Within MACE-MPA-0 (machine-learned potential), hexagonal AsS [P63mc] (remark: doubtful: it includes the strain energy of another functional's geometry) is found to have an energy relative to the C2/c structure of 470.5 meV/atom. Within DFT-r2SCAN, α-AgSbS2 [C2/c] (started as C2) is found to have an energy relative to the C2/c structure of 0.000 meV/atom. orthorhombic potassium aluminum telluride (KAlTe2) [Immm] was studied in DFT-PBEsol, where its energy relative to the C2/c structure equals 49.89 meV/atom. orthorhombic intermetallic Au2Ag2Ga [Cmcm] was studied in SevenNet-l3i5 (machine-learned potential), where its energy relative to the C2/c structure equals 16.61 meV/atom. orthorhombic Sb2O5 [Pbam] was studied in SevenNet-0 (machine-learned potential), where its energy relative to the C2/c structure equals 63.66 meV/atom.